Calculated properties

learned potential, on a structure that it relaxed and DFT didn't gives Heusler Co<sub>2</sub>TiSi(210) surface a MLIP adsorption energy of H (MLIP-relaxed structure, no DFT relaxation) of -0.91 eV, a MLIP adsorption energy of N (MLIP-relaxed structure, no DFT relaxation) of -1.61 eV and a hydrogen adsorption energy minus nitrogen adsorption energy from a machine-learning force field (MLFF), on an MLFF-optimised structure not optimised by DFT of 0.69 eV.
learned potential, on a structure that it relaxed and DFT didn't gives the (210) surface of HfZrGe2 in P21/m a MLIP adsorption energy of H (MLIP-relaxed structure, no DFT relaxation) of -0.14 eV, a MLIP adsorption energy of N (MLIP-relaxed structure, no DFT relaxation) of -0.60 eV and a hydrogen adsorption energy minus nitrogen adsorption energy from a machine-learning force field (MLFF), on an MLFF-optimised structure not optimised by DFT of 0.46 eV.